Q: What does optB86b-vdW on r2SCAN geometries give for diffusion of interstitial Sn in MoSi2 [No. 139] (remark: not checked against measurements; a lower, disordered structure isn't counted)?
A: The activation energy for migration within the (001) plane is 2.23 eV and the upper-bound activation energy for migration in three dimensions is 3.45 eV.

Task: estimate the DFT-r2SCAN result for the Mo vacancy on bcc Mo(321) (ideal cut) (remark: this method missed its lab check on pure metals' adatoms; a lower path may exist).
Answer: migration energy barrier transverse to [-111] 2.72 eV and total diffusion barrier perpendicular to [-111] (formation energy plus migration barrier) 3.28 eV

Task: estimate the DFT-r2SCAN result for diffusion of the Co self-interstitial along the coincidence interface of Si-terminated CoSi2(111) with N-terminated wurtzite AlN(000-1) (9:13 coincidence cell, rotation angle 13.9°, AlN strained by 0.7% and 0.7%) (remark: this method missed its lab check; an idealized interface).
Answer: migration energy along [-101] 1.73 eV, migration energy along [1-21] 1.73 eV, lowest-direction migration energy relative to bulk -0.96 eV and migration barrier in the easiest direction minus the bulk's, plus the segregation energy -0.76 eV

Q: What does RPBE give for diffusion of the Sc vacancy along the Σ5 (310)[001] symmetric tilt grain boundary in L12 Al3Sc (remark: not checked against measurements)?
A: The migration energy along [001] is 1.33 eV, the migration energy along [1-30] is 3.14 eV, the lowest-direction migration energy relative to bulk is -1.90 eV and the migration barrier in the easiest direction minus the bulk's, plus the segregation energy is -2.24 eV.

Task: estimate the DFT-PBEsol result for Be migration by the vacancy mechanism in wurtzite AlN [P63mc] (path: the lowest for long-range travel within one plane, on Al's site, paired with a vacancy of Al, charge -4) (remark: the pair may not be bound; not checked against measurements).
Answer: migration energy 1.95 eV

Task: estimate the RPBE result for the Si surface vacancy on CrB-structured ScSi(110) with Si termination (bulk-truncated surface, most stable termination) (remark: the same calculation in r2SCAN missed its lab check on pure metals' adatoms; a lower path may exist; uses lower magnetic states in which it wasn't relaxed; this ideal face wouldn't be stable in equilibrium).
Answer: migration energy barrier transverse to [001] 1.98 eV and effective diffusion barrier across [001], formation energy plus migration barrier, stoichiometric crystal at 300 °C 2.26 eV

Task: estimate the optB86b-vdW on r2SCAN geometries result for diffusion of interstitial Al in NV2 [No. 162] (remark: not checked against measurements).
Answer: activation energy for migration within the (001) plane 1.40 eV, migration energy for three-dimensional diffusion 1.68 eV and formation energy of the highest transition state for Al migration, referenced to bulk Al 6.53 eV

Task: estimate the DFT-r2SCAN result for V_Ni-V_Al divacancy in Al3Ni2 [No. 164] (remark: this method missed its lab check on diffusion in compounds; a lower path may exist).
Answer: basal-plane migration energy 1.61 eV, Ea for diffusion in the a–b plane, formation energy included, stoichiometric material at 300 °C 4.74 eV, diffusion barrier within the basal plane with the lowest metastable state along the pathway as the energy zero 1.18 eV, migration barrier along c 1.66 eV and c-axis diffusion activation energy Q, E_f + Em, stoichiometric composition at 300 °C 4.80 eV

Task: estimate the DFT-PBEsol result for diffusion of the Ti self-interstitial along the coincidence interface of C54 TiSi2(001) with Si-terminated 3C-SiC(111) (supercell of 3:7 surface unit cells, 10.7° in-plane rotation, 1.6% and 1% strain applied to SiC, indexed with a < b < c) (remark: the same calculation in r2SCAN missed its lab check; an idealized interface; may depend on the cell's width; the defect's lowest form includes an antisite, and might come apart; a path might leave an antisite behind; not relaxed in its magnetic state).
Answer: migration energy along [110] 2.32 eV, migration barrier in the plane, perpendicular to [110] 2.32 eV, lowest-direction migration energy relative to bulk 1.23 eV and migration barrier in the easiest direction minus the bulk's, plus the segregation energy -0.68 eV

Q: What does DFT-r2SCAN give for V_{O}-mediated Cl_{O} diffusion in cubic O3Y2 [No. 206] (path: the lowest for long-range travel, charge +3) (remark: not checked against measurements)?
A: The migration energy is 1.81 eV.

Q: What does DFT-r2SCAN give for diffusion of interstitial Pt in bixbyite In2O3 (path: the lowest for long-range travel, charge +2) (remark: depends on the cell's size; not checked against measurements)?
A: The migration energy is 1.35 eV, the activation volume for migration (positive when the barrier increases with pressure) is 7.5 Å3, the minimum ∂Em/∂ε_biax over orientations, (001) plane, tensile strain positive is -133 meV/%, the biaxial strain sensitivity of the activation energy for migration, (001) plane, tension positive, signed maximum over orientations is -17 meV/%, the minimum strain derivative of the migration barrier over orientations, uniaxial stress along [110] (tensile strain positive) is -112 meV/% and the maximum strain derivative of the migration barrier over orientations, uniaxial stress along [110] (tensile strain positive) is 100 meV/%.

Task: estimate the RPBE result for the Al vacancy on Al/Y-terminated C15 Al2Y(110) (bulk-truncated surface, most stable termination) (remark: the same calculation in r2SCAN missed its lab check on pure metals' adatoms; its lowest form is Y vacancy plus Y on Al's site; a lower path may exist; uses lower magnetic states in which it wasn't relaxed; this ideal face wouldn't be stable in equilibrium).
Answer: migration energy barrier transverse to [-110] 3.51 eV, effective diffusion barrier across [-110], formation energy plus migration barrier, stoichiometric crystal at 300 °C 3.99 eV and diffusion barrier across [-110] measured from the lowest-energy metastable state on the pathway 3.23 eV

Task: estimate the DFT-PBEsol result for the Sc adatom on Sc-terminated CsCl-type ScAl(111) (ideal cut, lowest-energy termination) (remark: the same calculation in r2SCAN missed its lab check on pure metals' adatoms; this ideal face wouldn't be stable in equilibrium).
Answer: migration energy 0.94 eV and E_f + Em, stoichiometric, 300 °C 1.81 eV

Task: estimate the RPBE result for the Rh adatom on Si-terminated B20 RhSi(111) (ideal cut, lowest-energy termination) (remark: the same calculation in r2SCAN missed its lab check on pure metals' adatoms; this ideal face wouldn't be stable in equilibrium).
Answer: migration energy 1.80 eV

Q: What does RPBE on r2SCAN geometries give for W migration by the interstitial mechanism in ZrB2 [P6/mmm] (remark: not checked against measurements; a lower path may be missing)?
A: The activation energy for migration within the (001) plane is 2.25 eV, the upper-bound activation energy for migration in three dimensions is 2.51 eV and the migration barrier for purely interstitial diffusion, without occupying a host lattice site is 2.06 eV.

Q: What does DFT-r2SCAN give for diffusion of interstitial Sn in N2OSi2 [No. 36] (path: the lowest for long-range travel along one line, charge 0) (remark: not checked against measurements)?
A: The migration energy is 1.01 eV, the activation volume for migration (positive when the barrier increases with pressure) is 10.5 Å3, the biaxial strain sensitivity of the activation energy for migration, (001) plane, tension positive is -137 meV/% and the strain coefficient of the migration energy under uniaxial tension along [100] is 46 meV/%.

Q: What does PBEsol on r2SCAN geometries give for diffusion of interstitial Co in NNb2 [No. 162] (remark: not checked against measurements; a lower path may be missing)?
A: The activation energy for migration within the (001) plane is 1.37 eV, the upper-bound activation energy for migration in three dimensions is 2.22 eV and the formation energy of the highest transition state for Co migration, referenced to bulk Co is 4.67 eV.

Task: estimate the DFT-PBEsol result for Cl migration by the interstitial mechanism in β-Ga2O3 [C2/m] (path: the lowest for long-range travel along one line, charge +1) (remark: not checked against measurements).
Answer: migration energy 0.13 eV

Q: What does PBEsol on r2SCAN geometries give for vacancy-mediated migration of Pt in CTi [No. 225] (occupying the C lattice site, associated with a missing C atom) (remark: not checked against measurements; activation energies built on it missed their lab check)?
A: The migration energy for three-dimensional diffusion is 2.71 eV and the energy of the highest solute–vacancy exchange transition state above the lowest-energy solute–vacancy pair is 0.79 eV.

Task: estimate the RPBE result for V_{Al}-mediated Ge_{Al} diffusion in Al (path: the lowest for long-range travel).
Answer: migration energy 0.64 eV

Task: estimate the DFT-r2SCAN result for vacancy-mediated migration of Al in Ru [No. 194] (occupying the Ru lattice site, associated with a missing Ru atom) (remark: not checked against measurements).
Answer: migration energy for three-dimensional diffusion 2.10 eV, energy of the highest solute–vacancy exchange transition state above the lowest-energy solute–vacancy pair 0.89 eV and Eb(solute–vacancy), with Eb > 0 for attraction 0.22 eV

Q: What does RPBE give for the Zr4Al3(10-11) surface Zr vacancy (P6/mmm, Al/Zr-terminated) (top atoms rearranged into the most stable geometry found in the bulk-terminated surface cell) (remark: the same calculation in r2SCAN missed its lab check on pure metals' adatoms; may include the magnetism of the slab's underside; uses lower magnetic states in which it wasn't relaxed)?
A: The migration energy along [010] is 1.48 eV and the activation energy Q for [010] diffusion, formation plus migration, at exact stoichiometry and 300 °C is 2.17 eV.

Task: estimate the DFT-PBEsol result for diffusion of the Si vacancy along the coincidence interface of tetragonal MoSi2(110) with Ru(0001) (matched at 7:19 surface cells, rotated by 4.2°, Ru strained by 1.6% and 1.3%) (remark: the same calculation in r2SCAN missed its lab check; an idealized interface).
Answer: migration energy along [-111] 1.02 eV, migration barrier in the plane, perpendicular to [-111] 1.02 eV, lowest-direction migration energy relative to bulk 0.43 eV and migration barrier in the easiest direction minus the bulk's, plus the segregation energy -0.73 eV

Task: estimate the optB86b-vdW on r2SCAN geometries result for vacancy-mediated migration of Ag in AlNi [No. 221] (occupying the Ni lattice site, associated with a missing Ni atom) (remark: not checked against measurements; an upper bound; activation energies built on it missed their lab check).
Answer: migration energy for three-dimensional diffusion 2.48 eV and energy of the highest solute–vacancy exchange transition state above the lowest-energy solute–vacancy pair 1.89 eV